First-principles data

RaBaCu4O4 [I-4m2]
functional: HSE06
calculated band gap: 2.57 eV

YBi2O4I [P4/mmm]
functional: HSE06
calculated band gap: 2.29 eV

CsLi2(NH2)3 [Cmcm]
functional: r2SCAN+rVV10
E_f: -0.56 eV atom⁻¹

L12 LaPd3 [Pm-3m], (110) surface
functional: PBE
surface energy γ: 1.20 J m-2

Li2MgCl4 [Imma]
functional: TASK
calculated Eg^dir − Eg (TASK): 0.03 eV

Mo3O2S7 [Amm2]
functional: r2SCAN+D4
magnetization M: 0.00 μ_B/atom

AcAl11GeO17N2 [Cmc2_1]
functional: r²SCAN
mass per unit volume: 4.94 g/cc
cohesive energy: 6.31 eV atom⁻¹

TiMoS [P4/nmm]
functional: r²SCAN
magnetization M: 0.00 μ_B/atom